Zn (C2/m) by DFT (r2SCAN) → stiffness coefficient c44 81.4 GPa, stiffness coefficient c55 36.6 GPa, stiffness coefficient c66 40.6 GPa, stiffness coefficient c15 17.2 GPa, stiffness coefficient c25 -6.3 GPa, stiffness coefficient c35 16.2 GPa
Mn5Ru3 (Cmmm) by DFT (r2SCAN) → stiffness coefficient c44 125 GPa, stiffness coefficient c55 131 GPa, stiffness coefficient c66 140 GPa
FeN (F-43m) by DFT (r2SCAN) → stiffness coefficient c11 225 GPa, stiffness coefficient c12 140 GPa, stiffness coefficient c44 77.9 GPa
ferropseudobrookite (iron dititanate) by r2SCAN+U → stiffness coefficient c11 312 GPa, stiffness coefficient c12 163 GPa, stiffness coefficient c13 123 GPa, stiffness coefficient c22 285 GPa, stiffness coefficient c23 111 GPa, stiffness coefficient c33 282 GPa
Gd5V2O12 (C2) by r2SCAN+U → stiffness coefficient c44 56.8 GPa, stiffness coefficient c55 73.8 GPa, stiffness coefficient c66 68.8 GPa, stiffness coefficient c15 8.2 GPa, stiffness coefficient c25 5.6 GPa, stiffness coefficient c35 4.5 GPa
La3NiGa5 (P-62m) by DFT (r2SCAN) → stiffness coefficient c11 86.4 GPa, stiffness coefficient c12 52.4 GPa, stiffness coefficient c13 51.2 GPa, stiffness coefficient c33 119 GPa, stiffness coefficient c44 54.9 GPa
MgTeO4 (P21/c) by DFT (r2SCAN) → stiffness coefficient c46 -43.9 GPa
SrAgGa (P-6m2) by DFT (r2SCAN) → stiffness coefficient c11 83.0 GPa, stiffness coefficient c12 46.0 GPa, stiffness coefficient c13 32.1 GPa, stiffness coefficient c33 43.1 GPa, stiffness coefficient c44 24.7 GPa
MgNiIr (Imma) by DFT (r2SCAN) → stiffness coefficient c44 90.2 GPa, stiffness coefficient c55 110 GPa, stiffness coefficient c66 61.0 GPa
C11H8O4 (P-1) by r2SCAN+rVV10 → stiffness coefficient c44 15.8 GPa, stiffness coefficient c55 8.4 GPa, stiffness coefficient c66 10.1 GPa, stiffness coefficient c14 2.3 GPa, stiffness coefficient c15 0.5 GPa, stiffness coefficient c16 -0.2 GPa
LaNi4Rh (Cmmm) by DFT (r2SCAN) → stiffness coefficient c44 62.7 GPa, stiffness coefficient c55 73.4 GPa, stiffness coefficient c66 58.8 GPa
PtGeF6 (C2/m) by r2SCAN+rVV10 → stiffness coefficient c46 -16.4 GPa